First-principles data

Compound, Space group, Case, Functional, Remark, DOS near EF (about ±0.4 eV) [states/eV per atom]
NaAlSi, P4/nmm, "neutral Na vacancy, 24-atom cell", MS2, doubtful, 0.170